DFT results

r2SCAN+rVV10 predicts that the etch step HF(g) → F (on 1 Al) + H (on 1 O) (HF splitting its H-F bond, starting over Al and O) on a-Al2O3 with 7.2 F atoms/nm² (1.11 nm² cell) (remark: one patch of a glass that a learned potential made; the surface is metastable, as it has a lower form; charges from the smooth valence density) has a Bader charge of the reacting Al atom at the transition state of 2.50 e, a Bader charge of the reacting O atom at the transition state of -1.66 e, a Bader charge of the reacting F atom at the transition state of -0.79 e and a Bader charge of the reacting H atom at the transition state of 0.71 e.